compound & symmetry & system & functional & remark & result \\
\hline
zinc oxide & - & N replacing O, charge +1, spin 1, about C1 symmetry, nucleus: Zn with 3 O at 1.93 to 1.96 Å and 1 N at 2.01 Å, 2.01 Å from the atom with the most spin, mean of 2 alike & PBEsol on HSE06 geometries & this charge is never the stable one; the sign means little, as η is near 1 & C$_{Q}$(⁶⁷Zn) 5.70 MHz \\
IGZO & P2/m & Sb replacing Ga, Ga and Zn ordered in rows, charge +1, spin 1/2, about Cs symmetry, nucleus: Zn with 4 O at 1.95 to 2.03 Å, 3.25 Å from the atom with the most spin, mean of 2 alike & r²SCAN on HSE06 geometries & this charge is never the stable one & C$_{Q}$(⁶⁷Zn) 10.9 MHz; spin density integrated over the atom's Voronoi cell 0.012 electrons \\